Calculated properties

| compound | space group | case | method | remark | result |
|---|---|---|---|---|---|
| Ni2FeMn | Pmm2 | -1.2% uniaxial deformation along [100] | MACE-MPA-0 (machine-learned potential) | - | energy relative to the unstrained cell 1.076 meV/atom; uniaxial stress, positive in tension -2.515 GPa |
| AlCdZn | P4mm | -3% uniaxial deformation along [110] | PET-OMat-S (machine-learned potential) | - | energy relative to the unstrained cell 3.051 meV/atom; uniaxial stress, positive in tension -1.755 GPa |
| ordered Hf0.5Zr0.5O2 | I41/a | under biaxial strain of +4.5% in the (001) plane | GGA-PBEsol | - | energy relative to the unstrained cell 74.08 meV/atom; mean in-plane stress, positive in tension 22.37 GPa |
| B2 CoAl | Pm-3m | -0.5% biaxial strain in the (001) plane | EAM (force field) | - | energy relative to the unstrained cell 0.075 meV/atom; mean in-plane stress, positive in tension -0.156 GPa |
| zirconium(IV) sulfide | - | 2D form, uniaxially strained by -1.5% along a shortest lattice vector | PET-MAD-S 1.6 (machine-learned potential) | - | energy relative to the unstrained cell 2.168 meV/atom; uniaxial stress, positive in tension -1.156 N/m |
| BiSnSbTe4 | - | 2D form, strained -1.5% along both in-plane axes | MACE-MPA-0 (machine-learned potential) | - | energy relative to the unstrained cell 2.798 meV/atom; mean in-plane stress, positive in tension -1.268 N/m |
| VCa2N3 | C2/c | under biaxial strain of +0.75% in the (001) plane | PET-OMAD-S (machine-learned potential) | - | energy relative to the unstrained cell 0.913 meV/atom; mean in-plane stress, positive in tension 1.408 GPa |
| Co2FeMn | Imm2 | under biaxial strain of -1.2% in the (001) plane | PET-OMat-S (machine-learned potential) | - | energy relative to the unstrained cell 3.599 meV/atom; mean in-plane stress, positive in tension -4.237 GPa |
| Ir3La | R-3m | under biaxial strain of -1.6% in the (0001) plane | GGA-PBEsol | - | energy relative to the unstrained cell 11.73 meV/atom; mean in-plane stress, positive in tension -6.658 GPa |
| NiO | - | sheet, -2% biaxial strain in its plane | rigid-ion Morse (force field) | - | energy relative to the unstrained cell 18.70 meV/atom; mean in-plane stress, positive in tension -3.971 N/m |
| titania(B) | - | +2% [010] uniaxial strain, lateral dimensions fixed | Buckingham (force field) | - | energy relative to the unstrained cell 4.941 meV/atom; uniaxial stress, positive in tension 6.401 GPa |
| t-tellurium | - | +3% uniaxial deformation along [1-100] | PBE+D3(BJ) | - | energy relative to the unstrained cell 2.560 meV/atom; uniaxial stress, positive in tension 0.818 GPa |
| ordered In0.5Ga0.5P0.5As0.5 | Pmm2 | +1.5% (001) biaxial strain, out-of-plane dimension fixed | DFT-LDA | - | energy relative to the unstrained cell 5.168 meV/atom; mean in-plane stress, positive in tension 2.296 GPa |
| half-Heusler zirconium nickel tin | - | under biaxial strain of -2% in the (001) plane | PET-MAD-S 1.6 (machine-learned potential) | - | energy relative to the unstrained cell 13.26 meV/atom; mean in-plane stress, positive in tension -5.782 GPa |
| ordered Sn0.25Ge0.5Si0.25O2 | C2 | under biaxial strain of -1.5% in the (100) plane | SevenNet-0 (machine-learned potential) | - | energy relative to the unstrained cell 0.830 meV/atom; mean in-plane stress, positive in tension -0.548 GPa |
| ordered YSc1.5AlIn0.5N4 | Pmm2 | under +5.4% shear between [100] and [010] | MACE-MPA-0 (machine-learned potential) | - | energy relative to the unstrained cell 14.46 meV/atom; shear stress 7.255 GPa |
| barium tin oxide | Imma | +1.6% [001] uniaxial strain, lateral dimensions fixed | rigid-ion Morse (force field) | doubtful | energy relative to the unstrained cell 3.034 meV/atom; uniaxial stress, positive in tension 4.251 GPa |
| ScLuO2Br2 | P4mm | -3.6% (001) biaxial strain, out-of-plane dimension fixed | PBE+D3(BJ) | - | energy relative to the unstrained cell 34.37 meV/atom; mean in-plane stress, positive in tension -8.783 GPa |
| Ni2CoMn | Pmmm | under biaxial strain of +1% in the (010) plane | PET-OMat-S (machine-learned potential) | - | energy relative to the unstrained cell 1.107 meV/atom; mean in-plane stress, positive in tension 1.495 GPa |
| Pb4InTe5 | I4/mmm | -1% uniaxial deformation along [100] | MACE-MPA-0 (machine-learned potential) | - | energy relative to the unstrained cell 0.424 meV/atom; uniaxial stress, positive in tension -0.394 GPa |
| ordered GaP0.5As0.5 | P3m1 | under biaxial strain of +3% in the (0001) plane | GGA-PBEsol | - | energy relative to the unstrained cell 19.35 meV/atom; mean in-plane stress, positive in tension 4.729 GPa |
| ordered Ca0.5Sr0.5TiO3 | Amm2 | under biaxial strain of -2% in the (001) plane | r²SCAN | doubtful | energy relative to the unstrained cell 11.43 meV/atom |
| alpha-quartz silicon dioxide | - | +2.25% uniaxial deformation along [0001] | MACE-MPA-0 (machine-learned potential) | - | energy relative to the unstrained cell 1.905 meV/atom; uniaxial stress, positive in tension 2.047 GPa |
| LaRbF4 | R-3m | under biaxial strain of +1.6% in the (0001) plane | DFT-LDA | - | energy relative to the unstrained cell 2.754 meV/atom; mean in-plane stress, positive in tension 1.898 GPa |